DFT results

- chalcopyrite GaAgS2 (space group I-42d, #122), under biaxial strain of +0.8% in the (110) plane: vdW-DF computed E_gap 1.35 eV; vs experiment: unstrained GaAgS2 (I-42d): band gap = 2.73 eV
- Ga8TeSe4S3 (space group P3m1), at 4 GPa: r2SCAN+rVV10 computed E_gap 0.43 eV
- PbSi6C3Ge4 (space group Imm2, #44): DFT (LDA) computed E_gap 0.00 eV
- GaAs3Sb4Se4Te8 (space group Pm, #6): HSE06+D3(BJ) (remark: doubtful: so small a gap may close between the k-points) computed E_gap 0.03 eV
- ErRbS2 (space group R-3m, #166), at 6 gigapascals: PBEsol+SOC computed E_gap 0.00 eV
- fluorite-type PtSn2 (space group Fm-3m), -0.75% biaxial strain in the (111) plane: HISS+SOC computed E_gap 0.00 eV
- Pb4Pd3 (space group R-3m, #166): vdW-DF2 computed E_gap 0.00 eV
- In4SiS4 (space group Cc, #9), -1% strain applied along the [010] axis: DFT-HSE06 computed E_gap 0.87 eV
- ZnSe (space group P42/mnm, #136), under biaxial strain of +1.5% in the (100) plane: DD-RSH-CAM computed E_gap 2.79 eV; vs experiment: unstrained ZnSe (phase not stated): band gap = 2.8 eV (77 K)
- Pb2CdSnS4 (space group R3m), on the lattice of Pb2CdSnSe4: r2SCANh computed E_gap 1.66 eV
- ZrHf4S9Te (space group P3m1, #156), (0001)-plane biaxial strain: +1%, cell clamped out of plane: HSE06+D3(BJ) computed E_gap 0.00 eV
- SnTi3O (space group Pm-3m, #221): DFT-HSE06 computed E_gap 0.00 eV
- CdZn2Mg2Se4Te (space group Cm, #8), Cm ordered phase, 50% dissimilar pairs: DFT-HSE06 computed E_gap 1.59 eV
- YSb2O4Cl (space group P4/mmm, #123): N12 computed E_gap 0.96 eV
- CV2 (space group Pbcn), at 10 GPa: DFT-PBEsol computed E_gap 0.00 eV; vs experiment: VC0.5 (alloy, orthorhombic, Pbcn) at ambient pressure: band gap = 0 eV (a metal, no gap)
- La3In3Se2S4 (space group P1), on the lattice of Y3In3Se2S4: DFT-HSE06 computed E_gap 1.18 eV